Computed values

NiAl(110) on AlN(10−10) (wurtzite structure) by r2SCAN+rVV10 with HSE06 band edges => electron Schottky barrier 3.05 eV
AlN (0001)–PdIn interface by r2SCAN with HSE06 band edges (remark: this method failed its lab check) => electron Schottky barrier 2.65 eV, hole Schottky barrier 2.95 eV